| Formula | Space group | Method | Theoretical band-gap energy [eV] | experiment |
|---|---|---|---|---|
| ZnFe2O4 | Imma, no. 74 | vdW-DF-cx | 0.00 | ZnFe2O4 (Fd-3m): optical gap 1.9 eV |